TaN [P-62m], Mn on Ta's site, the lowest of the inequivalent sites
functional: optB86b-vdW on r2SCAN geometries
remark: not checked against measurements; may not be converged with the cell's size
solution energy (against bulk Mn and bulk Ta): 1.94 eV

hafnon (hafnium orthosilicate), F atom occupying an O lattice site adjacent to an Y atom occupying a Hf lattice site, charge -1, spin 1/2, about Cs symmetry, nucleus: Hf with 7 O at 2.10 to 2.23 Å and 1 F at 2.34 Å, 3.3 Å from the atom with the most spin
functional: PBEsol on HSE06 geometries
remark: this charge is never the stable one; the isotropic part lacks core polarization
isotropic ¹⁷⁷Hf hyperfine coupling a: 14.2 MHz
axial ¹⁷⁷Hf hyperfine coupling b (A∥ = a + 2b): 1.35 MHz

reduced-density amorphous InGaZnO<sub>4</sub> (ρ = 5.53 g cm⁻³), Ga atom (bonded to 4 O; 3.01 Å from the defect) at an O vacancy with one H 2.5 Å away (charge -1; as H on metal; the missing O was bonded to 4 In; the metals nearest to the vacant site are In at 1.9 Å, In at 2.0 Å, In at 2.5 Å, In at 2.7 Å and Ga at 3.6 Å)
functional: r2SCAN meta-GGA
remark: such values missed their lab check; a learned potential made the glass; metals trap two of the electrons, and in HSE06 such forms are almost never as stable as charge +1; includes a lasting rearrangement of the glass
quadrupole coupling C_Q of ⁷¹Ga: 11.6 MHz
field-gradient asymmetry η: 0.86

amorphous mixed oxide of indium, gallium and zinc in the atomic proportions 5:1:3, In atom (with a share of the trapped electrons; neighbours O at 2.11, 2.34, 2.43 and 2.64 Å; nearest metal In at 2.97 Å; 1.62 Å from the defect) at an O vacancy holding one H (charge -1; as H on metal; the missing O was bonded to 3 In and 1 Zn; nearest metals In at 1.6 Å, In at 2.0 Å, Zn at 2.1 Å, In at 2.7 Å and In at 3.4 Å)
functional: r2SCAN meta-GGA
remark: not checked against measurements; a learned potential made the glass; it may ionize in a larger cell; metals trap two of the electrons, and in HSE06 such forms are almost never as stable as charge +1; without the cell's charged background, about 0.2 eV higher per unit of positive charge; with the core hole its sign may differ
initial-state In 1s binding-energy shift (relative to its element's mean in the defect-free film): 0.71 eV
initial-state In 1s binding-energy shift (relative to the same atom without the defect): 0.37 eV

an extra La atom in borosilicate glass with four B to 15 Si, charge 0, mean over cells' lowest sites
functional: r2SCAN meta-GGA
remark: this method missed its lab check; the glass is a bond-switching model
distance from La to its nearest atom: 2.18 Å

α-cristobalite SiO2(101) with 4.9 NH2 per nm², etch step (*O)SiF3 + HCl(g) → *OH + SiClF3(g) (HCl breaking the last Si-O back bond; once the site has reacted with 2 HF), 1.63 nm² cell
functional: HSE06-D3(BJ)//r2SCAN+rVV10 with a CCSD(T) cluster correction
remark: not checked against measurements; the surface is metastable, as it has a lower form
reaction energy (from the separated reactants to the separated products): 0.81 eV
reaction energy (from the separated reactants to the adsorbed products, before desorption): 0.37 eV

transition state of the gas-phase ligand exchange Rh(C2H4)2(acac) + AlCl3 → Rh(C2H4)2Cl + Al(acac)Cl2, singlet path, step 1 of 2; acac: acetylacetonate
functional: ωB97X-D3(BJ)
Al-O distance (bond that the reaction forms): 2.12 Å
Al-O Mayer bond order (bond that the reaction forms): 0.45

ferroelectric orthorhombic hafnia, Si atom occupying a Hf lattice site adjacent to a Ti atom occupying a Hf lattice site, charge 0, C1 symmetry, local vibrational mode: the only one, mostly of atoms other than the defect's Si
functional: HSE06 at r2SCAN's lattice
remark: its lab check passed, but had no case like this; may lie within the host's longitudinal optical band
harmonic wavenumber: 823 cm-1